DFT results

At the PET-OMat-S (machine-learned potential) level, Fe1 Ni3 Pd1 [P-1] shows a shear modulus (Hill average) of 75.27 GPa, a Young's modulus (Hill average) of 197.6 GPa, a Poisson's ratio (Hill average) of 0.312, a longitudinal speed of sound in a polycrystal of 5.424 km/s, a transverse speed of sound in a polycrystal of 2.833 km/s and an elastic Debye temperature of 412.4 K.
At the HSE03 level, a (11-20)-oriented surface of Ni2 Pt1 Si4 [R-3m] (9.2 Å thick film) (remark: doubtful: it includes the strain energy of another functional's geometry) shows a surface energy of 1.58 J/m2.
At the HSE level, a neutral vacant Nb site in Al1 Nb6 Pt1 [Pm-3] (32-atom cell, μ_i = μ_i(pure element)) (remark: doubtful: it includes the strain energy of another functional's geometry) shows a defect formation energy of 2.41 eV.
At the r²SCAN level, the (101) surface of Mg4NiCu [P4/mcc] (4.0 Å film) shows a surface energy of 1.06 J/m2.
According to r2SCAN+SOC, a substitutional Cd impurity at the Ag site in Ag1 Ca1 Pt4 [F-43m] (substitution level 1/8) (remark: doubtful) has a density of states within about 0.4 eV of the Fermi level of 0.511 states/eV per atom.
According to HSE, a (100)-oriented surface of Cu2 La1 P2 [P4/nmm] (6.3 Å thick film) has a density of states within about 0.2 eV of the Fermi level of 0.288 states/eV per atom.
According to HSE, a neutral B interstitial in V2Al [I4/mmm] (27-atom cell, Al-rich) (remark: doubtful: it includes the strain energy of another functional's geometry) has a defect formation energy of 0.70 eV.
According to r²SCAN, Ta2W4CN5 [P3m1] has a lattice constant a of 2.899 Å and a lattice constant c of 17.16 Å.